Tl2GeBr4Cl2 (Imm2) | r2SCAN, on the structure from rev-vdW-DF2, of the electrons alone | r2SCAN refractive index 2.156 | optical birefringence from the r2SCAN functional 0.022
LiBe(CO3)F (R3) | r2SCAN, on the structure from HSE06, of the electrons alone, at long wavelengths | r2SCAN refractive index 1.419 | optical birefringence from the r2SCAN functional 0.151